1. V$_{2}$FeSi (031) surface (Ama2): r2SCAN surface energy 2.56 J/m2